Computed values

## amorphous Al2O3 with 7.2 OH/nm², reaction MoF6 → MoF5* + F* at a full inhibitor layer of ethanol (bound by EtOH + OH* → C2H5O* + H2O; 5.4 per nm²), less one molecule per cell,, 1.11 nm² cell
rev-vdW-DF2//r2SCAN+rVV10 results
remark: not checked against measurements; one patch of a glass that a learned potential made; the inhibitors move aside, over an unknown barrier; the slab has a lower form
increase in TS energy caused by the inhibitor, relative to the uninhibited surface, each at its best site: 1.23 eV

## methylated a-SiO2 representing SiOCH, with surface densities of 2.8 nm⁻² for Si-CH3 and 1.4 nm⁻² for OH, reaction O-H* + Ru(EtCp)(dmpd) → O-Ru(EtCp)* + Hdmpd (Ru(EtCp)(dmpd) = (2,4-dimethylpentadienyl)(ethylcyclopentadienyl)ruthenium) at a full inhibitor layer of acetic acid (bound by AcOH + OH* → C2H3O2* + H2O; 0.7 per nm²), 1.45 nm² cell
r2SCAN+rVV10 results
remark: not checked against measurements; one patch of a glass that a learned potential made; the slab may have a lower form; the top may be a constrained point on the way into the layer
increase in TS energy caused by the inhibitor, relative to the uninhibited surface, each at its best site: 0.42 eV